Calculated properties

LaNiPtAl₅ in Imm2, orthorhombic
functional: r2SCAN
(ρλ)_max (worst transport axis): 20.1 ×10⁻¹⁶ Ω m²

CaNiPt in Imma, orthorhombic
functional: r2SCAN
compression modulus: 127 GPa

Cs₂KCmI₆ in Fm3̄m, cubic
functional: r2SCAN+rVV10
formation energy: -1.65 eV atom⁻¹

Ta2InB in P63/mmc
functional: r2SCAN
formation energy: -0.46 eV atom⁻¹

Mg₈In₂Sb in C2/m, monoclinic
functional: r2SCAN
average QTAIM atomic volume of Mg: 12.3 Å^3
average QTAIM atomic volume of In: 48.5 Å^3
average QTAIM atomic volume of Sb: 53.7 Å^3

SrLa₂Ag₂Al₇ in R3̄m, rhombohedral
functional: r2SCAN
reflectivity at 450 nm: 60 %
reflectivity at 550 nm: 62 %
reflectivity at 633 nm: 62 %
reflectivity at 650 nm: 62 %

RuPd4 in I4/m
functional: r2SCAN
4d-projected electron count per Ru site in the occupied bands: 7.0
Ru 4d-band center vs. E_F (occupied states): -2.86 eV
4d-projected electron count per Pd site in the occupied bands: 9.2
Pd 4d-band center vs. E_F (occupied states): -2.85 eV

Tl4Pa3SbO12 in Im-3m
functional: r2SCAN
zz component of the Tl electric-field-gradient tensor in its principal axis system: -3.77 ×10²¹ V/m²
EFG asymmetry parameter η at the Tl site: 0.00
zz component of the Pa electric-field-gradient tensor in its principal axis system: 19.3 ×10²¹ V/m²
EFG asymmetry parameter η at the Pa site: 0.00
zz component of the Sb electric-field-gradient tensor in its principal axis system: 0.00 ×10²¹ V/m²

LaCrO4F in C2/m
functional: r2SCAN
E(VB) − E(VB−1): 0.17 eV

MgMn2Au4Al in P4/mmm
functional: r2SCAN
(ρλ)_max (worst transport axis): 25.1 ×10⁻¹⁶ Ω m²

AgZnAlF6 in P-31c
functional: r2SCAN shifted to the HSE06 gap
photon energy at which the direct absorption coefficient reaches 1 μm⁻¹: 5.41 eV
theoretical onset–gap separation (E_onset − E_gap): 0.76 eV
photon energy at which the direct absorption coefficient reaches 10 μm⁻¹: 8.10 eV
direct contribution to the absorption coefficient at 589 nm: 0.00 per μm
ideal solar cell efficiency η (thickness L = 0.5 μm, direct absorption): 0.0 %

RbTiI3 in P1
functional: r2SCAN+U+rVV10
theoretical band gap E_g: 2.01 eV

Sc₂Rh₂In₃ in C2/m, monoclinic
functional: r2SCAN
Bader partial charge averaged over Sc sites: 1.57 e
Bader partial charge averaged over Rh sites: -1.50 e
Bader partial charge averaged over In sites: -0.04 e

Sr₃(BO₃)P in P6₃/mmc, hexagonal
functional: r2SCAN
m_h (∥ ab): 12 m0
hole effective mass along [001]: 0.41 m0

La₂Zn₃Ga in Fmmm, orthorhombic
functional: r2SCAN
5d-projected electron count per La site in the occupied bands: 2.5
La 5d-band center vs. E_F (occupied states): -1.84 eV
4f-projected electron count per La site in the occupied bands: 0.2
La 4f-band center vs. E_F (occupied states): -1.20 eV
3d-projected electron count per Zn site in the occupied bands: 9.9
Zn 3d-band center vs. E_F (occupied states): -7.26 eV

KIn₂AlCl₆ in P3̄m1, trigonal
functional: r2SCAN+rVV10
zz component of the Cl electric-field-gradient tensor in its principal axis system: 7.84 ×10²¹ V/m²
EFG asymmetry parameter η at the Cl site: 0.46
unsigned quadrupole coupling constant (QCC) of Cl: 15.5 MHz
frequency of the uppermost Cl NQR line: 8.01 MHz

Al2TiI4Br4 in C2/m
functional: r2SCAN+U+rVV10
m_e* (2° from a*): 15 m0
electron mass parallel to the b-axis: 42 m0

ZrRh₆Si₄ in P6̄m2, hexagonal
functional: r2SCAN
N(E_F): 0.34 per eV per atom

Tl₂Mn₂CrS₆ in C2/m, monoclinic
functional: r2SCAN
DOS at the Fermi level (SOC included): 0.35 per eV per atom

La₂Pt₉Ga in Cmmm, orthorhombic
functional: r2SCAN
unscreened intraband plasma energy: 3.59 eV
lowest principal unscreened plasma frequency: 3.33 eV
energy of the lowest plasmon mode: 12.03 eV
−ε′/ε″ (633 nm): 0.21
total solar absorptance of an opaque surface: 37 %
VLT (10 nm film): 19 %

Sc11Mg13 in Cmmm
functional: r2SCAN
N(E_F): 0.80 per eV per atom

CrFe₅Al₂ in I4/mmm, tetragonal
functional: r2SCAN
magnetic moment on the chromium atom: -2.62 Bohr magnetons
magnetic moment on the aluminum atom: -0.08 Bohr magnetons

Au4ICl3 in Cmm2
functional: r2SCAN+rVV10
average QTAIM atomic volume of Au: 23.5 Å^3
average QTAIM atomic volume of I: 38.1 Å^3
average QTAIM atomic volume of Cl: 25.8 Å^3

HoErAc₂O₆ in P2₁/c, monoclinic
functional: r2SCAN
minimum Er–O interatomic distance: 2.23 Å
minimum Ho–O interatomic distance: 2.24 Å
minimum Ac–O interatomic distance: 2.48 Å